{"formula": "surface reaction Al(CH₃)₂_ads → Al(CH₃)_ads + CH₃_ads over Rh(100)", "xc": "harmonic transition-state theory on optB88-vdW//rev-vdW-DF2", "remark": "the same calculation in rev-vdW-DF2 missed its lab check on barriers; the saddle is mainly another motion than the bond's breaking", "log10 of the forward rate constant in s⁻¹ (200 °C)": 11.0, "log10 of the forward rate constant in s⁻¹ (300 °C)": 11.2, "log10 of the forward rate constant in s⁻¹ (400 °C)": 11.3, "log10 of the backward rate constant in s⁻¹ (300 °C, per site at unit coverages)": 4.8}
{"formula": "reaction Ir(MeCp)(cod)* → Ir(cyclo[C(CH2)CHCHCHCH])(cod)* + H* on Ir(111) precovered with 3.7 NH per nm²", "case": "1.61 nm² cell, cod: 1,5-cyclooctadiene", "xc": "harmonic transition-state theory on rev-vdW-DF2", "remark": "this method missed its lab check on clean surfaces' barriers; the layer has a lower arrangement that the search missed; the search may have missed a lower arrangement of the layer; may be too fast, as any rise to the separated fragments isn't counted", "log10 of the forward rate constant in s⁻¹ (200 °C)": 0.9, "log10 of the forward rate constant in s⁻¹ (300 °C)": 2.9, "log10 of the forward rate constant in s⁻¹ (400 °C)": 4.4}